First-principles data

compound  space group  case  functional  result
trigonal PtSi4C4Sn  P3m1, trigonal  +1.5% biaxial strain in the (11-20) plane  HSE12s+SOC  density of states within about 0.2 eV of the Fermi level 0.133 states/eV per atom; energy relative to the unstrained cell 7.120 meV/atom; mean in-plane stress, positive in tension 6.103 GPa
monoclinic SnCdCu2SeTe3  Cm, monoclinic  +1.5% uniaxial strain along [010]  DFT (LDA)  density of states within about 0.2 eV of the Fermi level 0.050 states/eV per atom; energy relative to the unstrained cell 1.196 meV/atom; uniaxial stress, positive in tension 0.942 GPa
tetragonal Zn4FeMn  P4/mmm, tetragonal  +0.8% uniaxial strain along [100]  DFT (LDA)  density of states within about 0.2 eV of the Fermi level 0.569 states/eV per atom; spin polarisation near the Fermi level -24.56 %; largest spin moment on one atom 2.774 μB
Mg2YSi2  P4/mmm  +1.6% biaxial strain in the (001) plane, other dimensions held  SCAN  density of states within about 0.2 eV of the Fermi level 0.312 states/eV per atom
cubic RhMgSb  F-43m, cubic  -  DFT-r2SCAN  density of states within about 0.2 eV of the Fermi level 0.553 states/eV per atom; mean Fermi velocity 7.582 10⁵ m/s
trigonal Sc3GeTe2  P-3m1, trigonal  on the lattice of Y3GeTe2  r2SCAN+SOC  density of states within about 0.2 eV of the Fermi level 0.596 states/eV per atom
orthorhombic AlZn2Ti3  Cmmm, orthorhombic  -  SOGGA  density of states within about 0.2 eV of the Fermi level 0.970 states/eV per atom
orthorhombic PdPtZr2  Cmmm, orthorhombic  -  HISS  density of states within about 0.2 eV of the Fermi level 0.769 states/eV per atom; mean Fermi velocity 5.060 10⁵ m/s